orthorhombic Ta2TiC3 in Immm, No. 71 by GGA-PBE -> cell length a 3.136 Å, cell parameter along the b axis 4.437 Å, c-axis lattice parameter 9.407 Å, mass density 11.31 g/cm³, mean NN distance 2.205 Å, minimum interatomic distance 2.202 Å
trigonal Cu2GaAlO4 in P-3m1, No. 164 by GGA-PBE -> cell length a 2.948 Å, c-axis lattice parameter 11.48 Å
monoclinic Hf2TiIrSi4 in Pm, No. 6, Zr at the Hf position (site 1 of 2), 25% Zr by r2SCAN meta-GGA -> cell length a 5.032 Å, cell parameter along the b axis 3.781 Å, c-axis lattice parameter 6.598 Å, mean dopant–neighbour distance over the 7 closest atoms 2.667 Å, per-atom volume change ΔV/V0 0.553 %
orthorhombic Ga4AsBi3 in Amm2, No. 38, S at the As position, 1 in 4 by GGA-PBE -> cell length a 4.463 Å, cell parameter along the b axis 8.901 Å, c-axis lattice parameter 12.55 Å, mean dopant–neighbour distance over the 4 closest atoms 2.625 Å, per-atom volume change ΔV/V0 0.554 %
1T-HfTe2 in P-3m1 by r2SCAN+D3(BJ) -> cell length a 3.967 Å, c-axis lattice parameter 6.760 Å; vs measured: a = 3.951, c = 6.659 Å (CdI2 type)
cristobalite-type BPO4 in I-4, V substituting for P, 1 in 5 by r2SCAN meta-GGA -> cell length a 4.421 Å, c-axis lattice parameter 6.764 Å, mean dopant–neighbour distance over the 4 closest atoms 1.706 Å, per-atom volume change ΔV/V0 4.668 %
trigonal Ga4Te2SeS in P3m1, No. 156, P at the S position, 1 in 4 by PBE+D3(BJ) -> cell length a 3.903 Å, c-axis lattice parameter 15.86 Å, mean dopant–neighbour distance over the 3 closest atoms 2.392 Å, per-atom volume change ΔV/V0 -1.213 %
tetragonal Ba2CuO2Se in P4/mmm, No. 123, Cl at the O position, 1 in 8 by GGA-PBE -> cell length a 4.164 Å, c-axis lattice parameter 7.572 Å, mean dopant–neighbour distance over the 2 closest atoms 2.252 Å, per-atom volume change ΔV/V0 3.889 %
fluorite-type NiSi2, Sb at the Si position, 1 in 16 by GGA-PBE -> cell length a 5.524 Å, mean dopant–neighbour distance over the 4 closest atoms 2.488 Å, per-atom volume change ΔV/V0 4.417 %
monoclinic GaAl2N3 in Cm, No. 8, Hg at the Ga position (site 1 of 2), 1 in 6 by GGA-PBEsol -> cell length a 11.62 Å, cell parameter along the b axis 3.147 Å, c-axis lattice parameter 7.492 Å, mean dopant–neighbour distance over the 4 closest atoms 2.203 Å, per-atom volume change ΔV/V0 2.353 %
Zr3Si3N8 in R3 by GGA-PBEsol -> cell length a 9.181 Å, c-axis lattice parameter 6.699 Å
hcp Al in P63/mmc by GGA-PBEsol -> cell length a 2.844 Å, c-axis lattice parameter 4.675 Å, mass density 2.737 g/cm³, mean NN distance 2.844 Å, minimum interatomic distance 2.844 Å; vs measured: Al (phase not stated): density 2.7 g/cm³ (4.2 K, 99.7% purity)